Formula & Space group & System & Theory & Remark & Result & lab value \\
\hline
titanium gold carbide Ti$_{3}$Au$_{2}$C$_{2}$ & #186 & - & r2SCAN meta-GGA & - & volume per atom 13.4 Å^3/atom & - \\
Zn$_{2}$Sb$_{3}$I & #15 & - & r2SCAN+rVV10 & - & calculated smallest valence-to-conduction band separation at the same k-point 1.46 eV & - \\
Ca5Al2As6 & Pbam & - & r2SCAN+rVV10 & - & G 39 GPa; Young's modulus (Y) 96 GPa & - \\
sodium silver telluride NaAg$_{2}$Te$_{2}$ & #164 & (01-11) slab & r2SCAN meta-GGA & - & WF 5.23 eV & - \\
manganese titanium oxide MnTi$_{4}$O$_{10}$ & #88 & - & r2SCAN+U & - & largest atomic magnetic moment 2.57 μB; μ$_{0M}$ 0.00 T; energetic preference for ferromagnetism over the lowest-lying alternative ordering -1 meV per magnetic atom & - \\
KGe30MoTe8Se24 & Cm & - & r2SCAN+rVV10 & the magnetic order is undecided & net spin moment 0.05 μB/atom & - \\
CdIn$_{2}$GeN$_{4}$ & #31 & - & the study of doping limits (r2SCAN, against HSE06's band edges) & - & Fermi-level limit for hole doping, measured upward from the top of the valence band 2.21 eV; E$_{CBM}$ − E$_{pin}$ for n-type doping -1.68 eV & - \\
intermetallic LuTaOs$_{2}$ (110) & #225 & - & r2SCAN+rVV10 & - & surface energy σ 2.84 J/m2 & - \\
BaAgCuSiSe$_{4}$ & #82 & - & r2SCAN meta-GGA & - & volume per atom 25.0 Å^3/atom & - \\
copper protactinium oxide CuPaO$_{4}$ & #140 & (001) slab & r2SCAN meta-GGA & may be polar & surface energy σ 1.70 J/m2 & - \\
calcium tin oxide Ca$_{2}$SnO$_{2}$ & #129 & (001) slab & the study of a molecule's splitting in DFT (r2SCAN, on a path from the gas that only a learned potential relaxed) & on the CaO side of (001) & kinetic barrier to dissociative adsorption of H$_{2}$O gas with the r2SCAN meta-GGA 0.00 eV & - \\
GeAs & #12 & - & r2SCAN meta-GGA & - & crystallographic density D$_{x}$ 4.63 g/cm³; cohesive energy of the solid 3.43 eV per atom & density 5.37 g/cm³ (SiAs type, directly measured density) \\